Computed values

Within r2SCAN with spin–orbit coupling + Boltzmann transport with a constant mean free path, alpha-ThSi2-type LaSi2 (I41/amd) (r2SCAN structure) (remark: not checked against measurements) is found to have a Δρ⊥/ρ0 (orbital, averaged over three axes, Bλ = 100 T·nm) of 2.1 %, a Δρ⊥/ρ0 (orbital, averaged over three axes, Bλ = 1000 T·nm) of 41 %, a longitudinal orbital magnetoresistance Δρ/ρ at Bℓ = 100 T nm, averaged over three axes of 1.3 % and a longitudinal orbital magnetoresistance Δρ/ρ at Bℓ = 1000 T nm, averaged over three axes of 25 %.
Lu6 Ni2 Sn1 (Immm, #71) (r2SCAN structure, axes a < b < c) was studied in r2SCAN with spin–orbit coupling + Boltzmann transport with a constant mean free path (remark: not checked against measurements), where its Δρ⊥/ρ0 (orbital, averaged over three axes, Bλ = 100 T·nm) equals 3.4 %, its Δρ⊥/ρ0 (orbital, averaged over three axes, Bλ = 1000 T·nm) equals 91 %, its longitudinal orbital magnetoresistance Δρ/ρ at Bℓ = 100 T nm, averaged over three axes equals 1.2 % and its longitudinal orbital magnetoresistance Δρ/ρ at Bℓ = 1000 T nm, averaged over three axes equals 22 %.
Al2 Ba3 Sn2 (Immm, #71) (r2SCAN structure, axes a < b < c) was studied in r2SCAN + Boltzmann transport with a constant mean free path (remark: not checked against measurements), where its Δρ⊥/ρ0 (orbital, averaged over three axes, Bλ = 100 T·nm) equals 0.94 %, its Δρ⊥/ρ0 (orbital, averaged over three axes, Bλ = 1000 T·nm) equals 44 %, its longitudinal orbital magnetoresistance Δρ/ρ at Bℓ = 100 T nm, averaged over three axes equals 0.23 % and its longitudinal orbital magnetoresistance Δρ/ρ at Bℓ = 1000 T nm, averaged over three axes equals 6.5 %.
Nb₂InC MAX phase (r2SCAN structure) was studied in LAK + Boltzmann transport with a constant mean free path (remark: not checked against measurements), where its Δρ⊥/ρ0 (orbital, averaged over three axes, Bλ = 100 T·nm) equals 1.0 %, its Δρ⊥/ρ0 (orbital, averaged over three axes, Bλ = 1000 T·nm) equals 27 %, its longitudinal orbital magnetoresistance Δρ/ρ at Bℓ = 100 T nm, averaged over three axes equals 0.53 % and its longitudinal orbital magnetoresistance Δρ/ρ at Bℓ = 1000 T nm, averaged over three axes equals 13 %.
Al2 Ba1 Si2 (Cmcm, #63) (r2SCAN structure, axes a < c < b) was studied in r2SCAN + Boltzmann transport with a constant mean free path (remark: not checked against measurements), where its Δρ⊥/ρ0 (orbital, averaged over three axes, Bλ = 100 T·nm) equals 3.3 %, its Δρ⊥/ρ0 (orbital, averaged over three axes, Bλ = 1000 T·nm) equals 88 %, its longitudinal orbital magnetoresistance Δρ/ρ at Bℓ = 100 T nm, averaged over three axes equals 1.3 % and its longitudinal orbital magnetoresistance Δρ/ρ at Bℓ = 1000 T nm, averaged over three axes equals 13 %.
Lu1 Ni1 Sn1 (Pnma, #62) (r2SCAN structure, axes b < a < c) was studied in PBEsol + Boltzmann transport with a constant mean free path (remark: not checked against measurements), where its Δρ⊥/ρ0 (orbital, averaged over three axes, Bλ = 100 T·nm) equals 2.3 %, its Δρ⊥/ρ0 (orbital, averaged over three axes, Bλ = 1000 T·nm) equals 46 %, its longitudinal orbital magnetoresistance Δρ/ρ at Bℓ = 100 T nm, averaged over three axes equals 1.4 % and its longitudinal orbital magnetoresistance Δρ/ρ at Bℓ = 1000 T nm, averaged over three axes equals 26 %.
Within r2SCAN with spin–orbit coupling + Boltzmann transport with a constant mean free path, YB12 (Fm-3m) (r2SCAN structure) (remark: not checked against measurements) is found to have a Δρ⊥/ρ0 (orbital, averaged over three axes, Bλ = 100 T·nm) of 0.32 %, a Δρ⊥/ρ0 (orbital, averaged over three axes, Bλ = 1000 T·nm) of 14 %, a longitudinal orbital magnetoresistance Δρ/ρ at Bℓ = 100 T nm, averaged over three axes of 0.16 % and a longitudinal orbital magnetoresistance Δρ/ρ at Bℓ = 1000 T nm, averaged over three axes of 5.4 %.
PdSb2 (Pa-3) (r2SCAN structure) was studied in r2SCAN with spin–orbit coupling + Boltzmann transport with a constant mean free path (remark: not checked against measurements), where its Δρ⊥/ρ0 (orbital, averaged over three axes, Bλ = 100 T·nm) equals 3.6 %, its Δρ⊥/ρ0 (orbital, averaged over three axes, Bλ = 1000 T·nm) equals 120 %, its longitudinal orbital magnetoresistance Δρ/ρ at Bℓ = 100 T nm, averaged over three axes equals 0.65 % and its longitudinal orbital magnetoresistance Δρ/ρ at Bℓ = 1000 T nm, averaged over three axes equals 7.7 %.
Within r2SCAN with spin–orbit coupling + Boltzmann transport with a constant mean free path, HfCoAs (Pnma) (r2SCAN structure, axes b < a < c) (remark: not checked against measurements; its Fermi surface is small, so slight doping could change this greatly) is found to have a Δρ⊥/ρ0 (orbital, averaged over three axes, Bλ = 100 T·nm) of 5.1 %, a Δρ⊥/ρ0 (orbital, averaged over three axes, Bλ = 1000 T·nm) of 190 %, a longitudinal orbital magnetoresistance Δρ/ρ at Bℓ = 100 T nm, averaged over three axes of 0.64 % and a longitudinal orbital magnetoresistance Δρ/ρ at Bℓ = 1000 T nm, averaged over three axes of 8.4 %.
C15 CaPd₂ (Fd3̄m, #227) (r2SCAN structure) was studied in PBEsol + Boltzmann transport with a constant mean free path (remark: not checked against measurements), where its Δρ⊥/ρ0 (orbital, averaged over three axes, Bλ = 100 T·nm) equals 2.3 %, its Δρ⊥/ρ0 (orbital, averaged over three axes, Bλ = 1000 T·nm) equals 68 %, its longitudinal orbital magnetoresistance Δρ/ρ at Bℓ = 100 T nm, averaged over three axes equals 1.5 % and its longitudinal orbital magnetoresistance Δρ/ρ at Bℓ = 1000 T nm, averaged over three axes equals 34 %.
Within r2SCAN with spin–orbit coupling + Boltzmann transport with a constant mean free path, Cu2 Mg1 Y2 (P4/mbm, #127) (r2SCAN structure) (remark: not checked against measurements) is found to have a Δρ⊥/ρ0 (orbital, averaged over three axes, Bλ = 100 T·nm) of 3.2 %, a Δρ⊥/ρ0 (orbital, averaged over three axes, Bλ = 1000 T·nm) of 59 %, a longitudinal orbital magnetoresistance Δρ/ρ at Bℓ = 100 T nm, averaged over three axes of 1.1 % and a longitudinal orbital magnetoresistance Δρ/ρ at Bℓ = 1000 T nm, averaged over three axes of 14 %.
hexagonal Ni₃Sn (r2SCAN structure) was studied in r2SCAN with spin–orbit coupling + Boltzmann transport with a constant mean free path (remark: not checked against measurements), where its Δρ⊥/ρ0 (orbital, averaged over three axes, Bλ = 100 T·nm) equals 1.3 %, its Δρ⊥/ρ0 (orbital, averaged over three axes, Bλ = 1000 T·nm) equals 34 %, its longitudinal orbital magnetoresistance Δρ/ρ at Bℓ = 100 T nm, averaged over three axes equals 0.51 % and its longitudinal orbital magnetoresistance Δρ/ρ at Bℓ = 1000 T nm, averaged over three axes equals 13 %.
beta-NbPt₃ (r2SCAN structure, axes a < b < c) was studied in PBEsol + Boltzmann transport with a constant mean free path (remark: not checked against measurements), where its Δρ⊥/ρ0 (orbital, averaged over three axes, Bλ = 100 T·nm) equals 1.8 %, its Δρ⊥/ρ0 (orbital, averaged over three axes, Bλ = 1000 T·nm) equals 56 %, its longitudinal orbital magnetoresistance Δρ/ρ at Bℓ = 100 T nm, averaged over three axes equals 0.86 % and its longitudinal orbital magnetoresistance Δρ/ρ at Bℓ = 1000 T nm, averaged over three axes equals 20 %.
B2 Cu5 Pd5 (F4̄3m, #216) (r2SCAN structure) was studied in r2SCAN + Boltzmann transport with a constant mean free path (remark: not checked against measurements), where its Δρ⊥/ρ0 (orbital, averaged over three axes, Bλ = 100 T·nm) equals 5.1 %, its Δρ⊥/ρ0 (orbital, averaged over three axes, Bλ = 1000 T·nm) equals 81 %, its longitudinal orbital magnetoresistance Δρ/ρ at Bℓ = 100 T nm, averaged over three axes equals 1.1 % and its longitudinal orbital magnetoresistance Δρ/ρ at Bℓ = 1000 T nm, averaged over three axes equals 13 %.
bcc Mg (r2SCAN structure) was studied in PBEsol + Boltzmann transport with a constant mean free path (remark: not checked against measurements; the lattice has imaginary phonons at 295 K in one or more functionals), where its Δρ⊥/ρ0 (orbital, averaged over three axes, Bλ = 100 T·nm) equals 1.2 %, its Δρ⊥/ρ0 (orbital, averaged over three axes, Bλ = 1000 T·nm) equals 35 %, its longitudinal orbital magnetoresistance Δρ/ρ at Bℓ = 100 T nm, averaged over three axes equals 0.82 % and its longitudinal orbital magnetoresistance Δρ/ρ at Bℓ = 1000 T nm, averaged over three axes equals 23 %.
monoclinic LaPt₂Ge₂ (P2₁/c, #14) (r2SCAN structure, axes b < c < a) was studied in PBEsol + Boltzmann transport with a constant mean free path (remark: not checked against measurements), where its Δρ⊥/ρ0 (orbital, averaged over three axes, Bλ = 100 T·nm) equals 4.5 %, its Δρ⊥/ρ0 (orbital, averaged over three axes, Bλ = 1000 T·nm) equals 93 %, its longitudinal orbital magnetoresistance Δρ/ρ at Bℓ = 100 T nm, averaged over three axes equals 2.3 % and its longitudinal orbital magnetoresistance Δρ/ρ at Bℓ = 1000 T nm, averaged over three axes equals 32 %.
Within LAK + Boltzmann transport with a constant mean free path, Ga5 Ta6 (P6₃/mmc, #194) (r2SCAN structure) (remark: not checked against measurements) is found to have a Δρ⊥/ρ0 (orbital, averaged over three axes, Bλ = 100 T·nm) of 2.5 %, a Δρ⊥/ρ0 (orbital, averaged over three axes, Bλ = 1000 T·nm) of 58 %, a longitudinal orbital magnetoresistance Δρ/ρ at Bℓ = 100 T nm, averaged over three axes of 1.4 % and a longitudinal orbital magnetoresistance Δρ/ρ at Bℓ = 1000 T nm, averaged over three axes of 23 %.
Al12 W1 (Im3̄, #204) (r2SCAN structure) was studied in r2SCAN + Boltzmann transport with a constant mean free path (remark: not checked against measurements), where its Δρ⊥/ρ0 (orbital, averaged over three axes, Bλ = 100 T·nm) equals 4.3 %, its Δρ⊥/ρ0 (orbital, averaged over three axes, Bλ = 1000 T·nm) equals 100 %, its longitudinal orbital magnetoresistance Δρ/ρ at Bℓ = 100 T nm, averaged over three axes equals 2.5 % and its longitudinal orbital magnetoresistance Δρ/ρ at Bℓ = 1000 T nm, averaged over three axes equals 42 %.
Nb6 Zn7 (R3̄m, #166) (r2SCAN structure) was studied in r2SCAN with spin–orbit coupling + Boltzmann transport with a constant mean free path (remark: not checked against measurements), where its Δρ⊥/ρ0 (orbital, averaged over three axes, Bλ = 100 T·nm) equals 5.0 %, its Δρ⊥/ρ0 (orbital, averaged over three axes, Bλ = 1000 T·nm) equals 130 %, its longitudinal orbital magnetoresistance Δρ/ρ at Bℓ = 100 T nm, averaged over three axes equals 2.3 % and its longitudinal orbital magnetoresistance Δρ/ρ at Bℓ = 1000 T nm, averaged over three axes equals 35 %.
Within LAK + Boltzmann transport with a constant mean free path, Li1 Ru1 Sn4 (I4/mcm, #140) (r2SCAN structure) (remark: not checked against measurements) is found to have a Δρ⊥/ρ0 (orbital, averaged over three axes, Bλ = 100 T·nm) of 2.4 %, a Δρ⊥/ρ0 (orbital, averaged over three axes, Bλ = 1000 T·nm) of 65 %, a longitudinal orbital magnetoresistance Δρ/ρ at Bℓ = 100 T nm, averaged over three axes of 0.99 % and a longitudinal orbital magnetoresistance Δρ/ρ at Bℓ = 1000 T nm, averaged over three axes of 21 %.
TiIrSi (Pnma) (r2SCAN structure, axes b < a < c) was studied in LAK + Boltzmann transport with a constant mean free path (remark: not checked against measurements), where its Δρ⊥/ρ0 (orbital, averaged over three axes, Bλ = 100 T·nm) equals 1.0 %, its Δρ⊥/ρ0 (orbital, averaged over three axes, Bλ = 1000 T·nm) equals 38 %, its longitudinal orbital magnetoresistance Δρ/ρ at Bℓ = 100 T nm, averaged over three axes equals 0.69 % and its longitudinal orbital magnetoresistance Δρ/ρ at Bℓ = 1000 T nm, averaged over three axes equals 20 %.
SrIrIn2 (Cmcm) (r2SCAN structure, axes a < c < b) was studied in HSE06 + Boltzmann transport with a constant mean free path (remark: not checked against measurements), where its Δρ⊥/ρ0 (orbital, averaged over three axes, Bλ = 100 T·nm) equals 2.2 %, its Δρ⊥/ρ0 (orbital, averaged over three axes, Bλ = 1000 T·nm) equals 55 %, its longitudinal orbital magnetoresistance Δρ/ρ at Bℓ = 100 T nm, averaged over three axes equals 0.77 % and its longitudinal orbital magnetoresistance Δρ/ρ at Bℓ = 1000 T nm, averaged over three axes equals 15 %.
Within HSE06 + Boltzmann transport with a constant mean free path, As1 Cu1 Ge1 Zr1 (P4/nmm, #129) (r2SCAN structure) (remark: not checked against measurements) is found to have a Δρ⊥/ρ0 (orbital, averaged over three axes, Bλ = 100 T·nm) of 4.5 %, a Δρ⊥/ρ0 (orbital, averaged over three axes, Bλ = 1000 T·nm) of 140 %, a longitudinal orbital magnetoresistance Δρ/ρ at Bℓ = 100 T nm, averaged over three axes of 2.7 % and a longitudinal orbital magnetoresistance Δρ/ρ at Bℓ = 1000 T nm, averaged over three axes of 69 %.
Within HSE06 + Boltzmann transport with a constant mean free path, Bi3 Ni1 (Pnma, #62) (r2SCAN structure, axes b < a < c) (remark: not checked against measurements; without dispersion, so weakly bound layers or chains may lie too far apart) is found to have a Δρ⊥/ρ0 (orbital, averaged over three axes, Bλ = 100 T·nm) of 3.5 %, a Δρ⊥/ρ0 (orbital, averaged over three axes, Bλ = 1000 T·nm) of 77 %, a longitudinal orbital magnetoresistance Δρ/ρ at Bℓ = 100 T nm, averaged over three axes of 1.6 % and a longitudinal orbital magnetoresistance Δρ/ρ at Bℓ = 1000 T nm, averaged over three axes of 25 %.
HfRuGe (P-62m) (r2SCAN structure) was studied in LAK + Boltzmann transport with a constant mean free path (remark: not checked against measurements), where its Δρ⊥/ρ0 (orbital, averaged over three axes, Bλ = 100 T·nm) equals 1.1 %, its Δρ⊥/ρ0 (orbital, averaged over three axes, Bλ = 1000 T·nm) equals 50 %, its longitudinal orbital magnetoresistance Δρ/ρ at Bℓ = 100 T nm, averaged over three axes equals 0.45 % and its longitudinal orbital magnetoresistance Δρ/ρ at Bℓ = 1000 T nm, averaged over three axes equals 12 %.
LaNiGa2 (Cmmm) (r2SCAN structure, axes a < c < b) was studied in HSE06 + Boltzmann transport with a constant mean free path (remark: not checked against measurements), where its Δρ⊥/ρ0 (orbital, averaged over three axes, Bλ = 100 T·nm) equals 2.6 %, its Δρ⊥/ρ0 (orbital, averaged over three axes, Bλ = 1000 T·nm) equals 58 %, its longitudinal orbital magnetoresistance Δρ/ρ at Bℓ = 100 T nm, averaged over three axes equals 1.4 % and its longitudinal orbital magnetoresistance Δρ/ρ at Bℓ = 1000 T nm, averaged over three axes equals 30 %.
Within HSE06 + Boltzmann transport with a constant mean free path, Nb4V2Si5 (Ibam) (r2SCAN structure, axes c < a < b) (remark: not checked against measurements) is found to have a Δρ⊥/ρ0 (orbital, averaged over three axes, Bλ = 100 T·nm) of 5.3 %, a Δρ⊥/ρ0 (orbital, averaged over three axes, Bλ = 1000 T·nm) of 99 %, a longitudinal orbital magnetoresistance Δρ/ρ at Bℓ = 100 T nm, averaged over three axes of 2.4 % and a longitudinal orbital magnetoresistance Δρ/ρ at Bℓ = 1000 T nm, averaged over three axes of 28 %.
As1 Ca1 Pt1 (I4₁md, #109) (r2SCAN structure) was studied in PBEsol + Boltzmann transport with a constant mean free path (remark: not checked against measurements), where its Δρ⊥/ρ0 (orbital, averaged over three axes, Bλ = 100 T·nm) equals 3.9 %, its Δρ⊥/ρ0 (orbital, averaged over three axes, Bλ = 1000 T·nm) equals 87 %, its longitudinal orbital magnetoresistance Δρ/ρ at Bℓ = 100 T nm, averaged over three axes equals 1.4 % and its longitudinal orbital magnetoresistance Δρ/ρ at Bℓ = 1000 T nm, averaged over three axes equals 16 %.
body-centered tetragonal In (r2SCAN structure) was studied in LAK + Boltzmann transport with a constant mean free path (remark: not checked against measurements), where its Δρ⊥/ρ0 (orbital, averaged over three axes, Bλ = 100 T·nm) equals 0.73 %, its Δρ⊥/ρ0 (orbital, averaged over three axes, Bλ = 1000 T·nm) equals 18 %, its longitudinal orbital magnetoresistance Δρ/ρ at Bℓ = 100 T nm, averaged over three axes equals 0.27 % and its longitudinal orbital magnetoresistance Δρ/ρ at Bℓ = 1000 T nm, averaged over three axes equals 6.4 %.
Within r2SCAN + Boltzmann transport with a constant mean free path, O1 Zr3 (R32, #155) (r2SCAN structure) (remark: not checked against measurements) is found to have a Δρ⊥/ρ0 (orbital, averaged over three axes, Bλ = 100 T·nm) of 4.3 %, a Δρ⊥/ρ0 (orbital, averaged over three axes, Bλ = 1000 T·nm) of 96 %, a longitudinal orbital magnetoresistance Δρ/ρ at Bℓ = 100 T nm, averaged over three axes of 1.8 % and a longitudinal orbital magnetoresistance Δρ/ρ at Bℓ = 1000 T nm, averaged over three axes of 28 %.
Within HSE06 + Boltzmann transport with a constant mean free path, Pt3 Zr5 (P6₃/mcm, #193) (r2SCAN structure) (remark: not checked against measurements) is found to have a Δρ⊥/ρ0 (orbital, averaged over three axes, Bλ = 100 T·nm) of 3.6 %, a Δρ⊥/ρ0 (orbital, averaged over three axes, Bλ = 1000 T·nm) of 63 %, a longitudinal orbital magnetoresistance Δρ/ρ at Bℓ = 100 T nm, averaged over three axes of 1.7 % and a longitudinal orbital magnetoresistance Δρ/ρ at Bℓ = 1000 T nm, averaged over three axes of 16 %.
Zr5AlSb3 (P63/mcm) (r2SCAN structure) was studied in LAK + Boltzmann transport with a constant mean free path (remark: not checked against measurements), where its Δρ⊥/ρ0 (orbital, averaged over three axes, Bλ = 100 T·nm) equals 5.9 %, its Δρ⊥/ρ0 (orbital, averaged over three axes, Bλ = 1000 T·nm) equals 120 %, its longitudinal orbital magnetoresistance Δρ/ρ at Bℓ = 100 T nm, averaged over three axes equals 3.1 % and its longitudinal orbital magnetoresistance Δρ/ρ at Bℓ = 1000 T nm, averaged over three axes equals 29 %.